Computed values

unsupported 6-cation-layer ZrO2 (101) slab cleaved from the tetragonal P42/nmc phase, indexed on a 3.6 × 3.6 × 5.2 Å cell, with 2 H2O taken up on each face, doped with 1 Ti for Zr per 45 Å² cell, dopants in the second cation layer by LDA on r²SCAN+rVV10 geometries (remark: the same calculation in r2SCAN+rVV10 missed its lab check) → segregation energy relative to the slab center (negative = favorable) -0.577 eV per Ti